First-principles data

AuO<sub>2</sub>Sr (Pmma) by r2SCAN → EFG V<sub>zz</sub> (Au) 30.3 ×10²¹ V/m², asymmetry parameter η of the Au EFG tensor 0.76